DFT results

Crystal & Space group & Case & Functional & Remark & Result & experimental value \\
\hline
Zn$_{4}$MnSe$_{4}$Te & I$\bar{4}$ & - & r2SCAN+rVV10 & - & orientationally averaged effective hole mass (harmonic average) 0.273 m₀; largest on-site spin moment 4.425 μB & - \\
HgZnSe$_{2}$ (mercury zinc selenide) & P$\bar{4}$m2 & Pm-ordered, unlike-pair fraction 67% & vdW-DF-cx & doubtful: it includes the strain energy of another functional's geometry & configurational energy (R3m ordering taken as zero) -13.58 meV per atom & - \\
TaC & P63/mmc & - & PET-OMAD-S (machine-learned potential) & - & Voigt–Reuss–Hill shear modulus 83.00 GPa; E$_{VRH}$ 224.5 GPa; C$_{11}$ 336.4 GPa; C$_{12}$ 289.4 GPa; C$_{13}$ 85.94 GPa; C$_{33}$ 708.5 GPa & TaC (Fm-3m): shear modulus 221 GPa, Young's modulus 540 GPa \\
PbZn$_{5}$Se$_{4}$Te$_{2}$ & P3m1 & - & PBEsol & - & formation energy from the elements -0.47 eV per atom & - \\
SnCd2ZnSe4 & P1 & - & PBEsol & - & orientationally averaged effective hole mass (harmonic average) 0.673 m₀ & - \\
Mn$_{3}$ZnGe$_{2}$ (manganese zinc germanide) & P6/mmm & - & HSE03 & - & density of states within about 0.2 eV of the Fermi energy 0.346 states/eV per atom; spin polarization near the Fermi level -15.67 %; largest on-site spin moment 3.117 μB & - \\
AgInSe2 & P42/m & - & PBEsol & doubtful: it relaxed to a cell whose proportions differ from the given one's by over 8% & orientationally averaged effective hole mass (harmonic average) 0.739 m₀; C$_{11}$ 10.25 GPa; C$_{12}$ 4.37 GPa; C$_{13}$ 2.49 GPa; C$_{33}$ 38.80 GPa & - \\
SrZnBiF (strontium zinc bismuth fluoride) & P4/nmm & under biaxial strain of +0.5% in the (001) plane & r2SCAN+SOC & - & mean atomic volume 22.9 Å³/atom & - \\
MgLa$_{2}$FeS$_{6}$ (magnesium lanthanum iron sulfide) & R$\bar{3}$ & - & PBEsol & - & formation energy from the elements -1.41 eV per atom & - \\
MoWCo4Ni2 & Cmmm & +2.4% biaxial strain in the (010) plane & r2SCAN & - & mean atomic volume 11.6 Å³/atom & - \\
Pt4Cu5Al3 & P3m1 & - & HSE06 & - & density of states within about 0.4 eV of the Fermi energy 0.264 states/eV per atom & - \\
Ca2Lu2O5 & P4/mmm & - & HISS+SOC & - & theoretical minimum direct band gap 4.062 eV & - \\
HfTaSeTe$_{3}$ & Pm & under biaxial strain of -1% in the (001) plane & HISS & - & density of states within about 0.2 eV of the Fermi energy 0.355 states/eV per atom & - \\
SrTa$_{2}$O$_{6}$ (strontium tantalum oxide) & P4/mmm & - & r2SCAN & - & strong-absorption edge at α = 10 × 10⁴ cm⁻¹ 3.902 eV; reflectivity at 589 nm 14.95 %; refractive index at a wavelength of 589 nm 2.260; Im(ñ) at 589 nm 0.000; refractive index at a wavelength of 193 nm 2.141; Im(ñ) at 193 nm 1.670 & - \\
intermetallic VGa$_{12}$ & Im$\bar{3}$ & - & TM & - & magnetic moment 0.06 Bohr magnetons per atom & - \\
HfZr$_{2}$Ru$_{4}$Ge$_{4}$ (hafnium zirconium ruthenium germanide) & Immm & - & HSE06 & - & formation energy from the elements -0.71 eV per atom & - \\
CaIrIn2 & Cmcm & - & vdW-DF & doubtful: it includes the strain energy of another functional's geometry & formation energy from the elements -0.41 eV per atom & - \\
intermetallic CaAuBi & P6$_{3}$mc & under biaxial strain of +3% in the (0001) plane & LDA & - & density of states within about 0.2 eV of the Fermi energy 0.189 states/eV per atom & - \\
AgInTe2 & Pca21 & - & evGW0@r2SCAN & - & theoretical band-gap energy 0.22 eV & AgInTe2 (I-42d): band gap 1.0 eV (bulk) \\
Nb2Au & C2/m & - & PBEsol & - & elastic Debye temperature θ$_{D}$ 279.4 K & - \\
La$_{3}$Fe$_{2}$N$_{6}$ (lanthanum iron nitride) & I4/mmm & - & SOGGA & - & density of states within about 0.4 eV of the Fermi energy 0.515 states/eV per atom; spin polarization near the Fermi level -29.08 %; largest on-site spin moment 1.935 μB & - \\
Au$_{2}$SnP$_{2}$ (gold tin phosphide) & P$\bar{3}$m1 & - & AM05 & doubtful: it includes the strain energy of another functional's geometry & formation energy from the elements 0.11 eV per atom & - \\
V2CrRu9 & P4/mmm & - & MACE-MPA-0 (machine-learned potential) & - & lowest zone-center optical phonon frequency (negative if imaginary) 90.62 cm^-1 & - \\
Ga$_{2}$Al$_{2}$AsSb$_{3}$ & Pmm2 & Pm ordered phase & HSE06 & - & a-axis lattice constant 4.267 Å; lattice constant b 8.547 Å; cell parameter along the c axis 6.030 Å; crystallographic density D$_{x}$ 4.784 g cm⁻³; ⟨d$_{NN}$⟩ 2.572 Å & - \\